Computed values

aqueous-phase [Ce(C6H15NO3)(H2O)5]3+, capped square antiprismatic, doublet, ligand bound by 3 alcohol OH and 1 amine N, protonated at coordinated alcohol O ×3; ligand, in any protonation state: triethanolamine by ωB97M-V/SMD//B3LYP-D4 with no outer waters → lowest Wiberg bond order from Ce to the ligand's alcohol OH 0.29, highest Wiberg bond order from Ce to the ligand's alcohol OH 0.34, Wiberg bond index between Ce and the amine N of the ligand 0.27, lowest Ce–OH2 Wiberg bond index 0.28, maximum Ce–OH₂ Wiberg bond index 0.30